MnSe [Amm2] | PBEsol+DMFT | largest persistent d-electron local moment in the paramagnet: 4.773 μB | largest instantaneous d-shell moment m$_{inst}$: 4.796 μB
NiZnAs [F-43m], Co substituting for Ni, 1 in 8 | PBEsol+DMFT | largest persistent d-electron local moment in the paramagnet: 0.246 μB | largest instantaneous d-shell moment m$_{inst}$: 1.372 μB